First-principles data

r2SCAN+rVV10//rev-vdW-DF2 run on reaction Al(CH3CH(CH2)CH3)2(EtCp)* → Al(CH3CH(CH2)CH3)(EtCp)* + CH3CH(CH2)CH3* on Al/Co-terminated CoAl(110) (remark: the same calculation in rev-vdW-DF2 missed its lab check; the program warned about an electronic state; the slab's lower magnetic state isn't used) finished: activation energy from the adsorbed reactant = 0.25 eV, apparent activation energy relative to the gas-phase reactant = -3.30 eV
r2SCAN+rVV10//rev-vdW-DF2 run on reaction Al(CH3CH(CH2)CH3)2(EtCp)* → Al(CH3CH(CH2)CH3)(EtCp)* + CH3CH(CH2)CH3* on Al/Ir-terminated IrAl(110) (remark: the same calculation in rev-vdW-DF2 missed its lab check; only an estimate, as no saddle converged) finished: activation energy from the adsorbed reactant = 0.56 eV, apparent activation energy relative to the gas-phase reactant = -3.40 eV
optB88-vdW//rev-vdW-DF2 run on the reaction CH2C(N)CHO* → CH2C(N)CO* + H* on Cu(111) (remark: the same calculation in rev-vdW-DF2 missed its lab check) finished: activation energy from the adsorbed reactant = 1.39 eV
RPBE//rev-vdW-DF2 run on the reaction Zr(N(CH3)2)4* → Zr(CH3NCH2)(N(CH3)2)3* + H* on Si-terminated ZrSi2(021) (axes c < a < b) (remark: the reactant is unbound in this method, so this means little) finished: activation energy from the adsorbed reactant = 1.39 eV
r2SCAN+rVV10//rev-vdW-DF2 run on cleavage of hydrogen from surface-bound CH2NH2, with CHNH2 and H both staying adsorbed, on C54-TiSi2(111) terminated by silicon (remark: the same calculation in rev-vdW-DF2 missed its lab check) finished: activation energy from the adsorbed reactant = 1.06 eV
r2SCAN+rVV10//rev-vdW-DF2 run on decomposition of surface-bound NH3 to surface-bound NH2 and H on Mo(110) with 1.7 coadsorbed (CH3)3CN per nm², 1.75 nm² surface supercell (remark: the same calculation in rev-vdW-DF2 missed its lab check on clean surfaces' barriers) finished: activation energy from the adsorbed reactant = 0.68 eV, E_TS − E(separately adsorbed products) = 1.78 eV
r2SCAN+rVV10//rev-vdW-DF2 run on decomposition of surface-bound N(CH3)3 to surface-bound CH3N(CH2)CH3 and hydrogen adatom on Ru(0001) (remark: the same calculation in rev-vdW-DF2 missed its lab check) finished: activation energy from the adsorbed reactant = 0.66 eV, apparent activation energy relative to the gas-phase reactant = -0.90 eV
RPBE//rev-vdW-DF2 run on the reaction CN* → C* + N* on Rh(111) precovered with 4.0 C per nm², 1.01 nm² cell (remark: the layer rearranges into a higher form than its reference, and a lower one may exist) finished: activation energy from the adsorbed reactant = 1.88 eV
optB88-vdW//rev-vdW-DF2 run on splitting of adsorbed SiF into fluorine and silicon adatoms on the CoSi(100) face with a mixed cobalt and silicon termination (remark: the same calculation in rev-vdW-DF2 missed its lab check) finished: activation energy from the adsorbed reactant = 0.66 eV
optB88-vdW//rev-vdW-DF2 run on reaction IrO(EtCp)* → Ir(EtCp)* + O* on Ir(211) (remark: the same calculation in rev-vdW-DF2 missed its lab check) finished: activation energy from the adsorbed reactant = 0.34 eV
RPBE//rev-vdW-DF2 run on splitting of chemisorbed SiH2Cl2 into adsorbed SiHCl2 and a hydrogen adatom on Si-terminated WSi2(112) with the tetragonal structure (remark: the reactant is unbound in this method, so this means little) finished: activation energy from the adsorbed reactant = 0.31 eV
r2SCAN+rVV10//rev-vdW-DF2 run on the reaction Mo((CH3)3CNH)((CH3)3CN)(NH3)* → Mo((CH3)3CNH)((CH3)3CN)(NH2)* + H* on Mo/N-terminated β-Mo2N(001) (remark: the same calculation in rev-vdW-DF2 missed its lab check; the program warned about an electronic state; the barrier may be too low, as DFT didn't follow the whole path) finished: activation energy from the adsorbed reactant = 0.80 eV
RPBE//rev-vdW-DF2 run on the reaction (MeCp)* → cyclo[C(CH2)CHCHCHCH]* + H* on Al/Sc-terminated Al3Sc(111) finished: activation energy from the adsorbed reactant = 1.45 eV
RPBE//rev-vdW-DF2 run on SiCl3OH* → SiCl2OH* + Cl* on the Si-terminated Mo3Si(110) surface (remark: DFT didn't follow the whole path; the reactant is unbound in this method, so this means little) finished: activation energy from the adsorbed reactant = 0.45 eV
optB88-vdW//rev-vdW-DF2 run on decomposition CH3O* → HCHO* + H* over Si-terminated IrSi(011), indexed with b < a < c (remark: the same calculation in rev-vdW-DF2 missed its lab check) finished: activation energy from the adsorbed reactant = 1.46 eV
r2SCAN+rVV10//rev-vdW-DF2 run on dissociation of adsorbed HCO into adsorbed CO and an adsorbed H atom on Al-terminated γ-TiAl(110) (remark: the same calculation in rev-vdW-DF2 missed its lab check; the slab's lower magnetic state isn't used) finished: activation energy from the adsorbed reactant = 0.55 eV
rev-vdW-DF2 run on the reaction cyclo[C(CH2CH3)(Si)CHCHCHCH]* → (EtCp)* + Si* on Ni-terminated δ-Ni2Si(100) (axes b < a < c) (remark: this method missed its lab check) finished: activation energy from the adsorbed reactant = 0.72 eV
optB88-vdW//rev-vdW-DF2 run on Al(N(CH3)3)* → Al* + N(CH3)3* on Al-terminated Al3Ta(110) (remark: the same calculation in rev-vdW-DF2 missed its lab check) finished: activation energy from the adsorbed reactant = 0.19 eV
r2SCAN+rVV10//rev-vdW-DF2 run on AlCl* + * → Al* + Cl* on Co(0001), with * a surface site (remark: the same calculation in rev-vdW-DF2 missed its lab check) finished: activation energy from the adsorbed reactant = 0.80 eV, apparent activation energy relative to the gas-phase reactant = -2.27 eV
RPBE//rev-vdW-DF2 run on SiH2* → SiH* + H* on the Sc/Si-terminated ScSi(010) surface (lattice constants c < a < b) (remark: the program warned about an electronic state; the barrier may be too low, as DFT didn't follow the whole path) finished: activation energy from the adsorbed reactant = 0.22 eV
optB88-vdW//rev-vdW-DF2 run on the reaction Ta(NH)I5* → TaI5* + NH* on N-terminated ε-TaN(10-11) (remark: the same calculation in rev-vdW-DF2 missed its lab check; a pose with a barely broken bond is lower; the path may rise further; the barrier may be far too high, as the path may not begin at the reactant's lowest pose; only an estimate, as no saddle converged; a reactant or product has no intact minimum) finished: activation energy from the adsorbed reactant = 0.22 eV
RPBE//rev-vdW-DF2 run on SiCl* + * → Cl* + Si* on W(110), with * a surface site (remark: the saddle is mainly another motion than the bond's breaking) finished: activation energy from the adsorbed reactant = 0.55 eV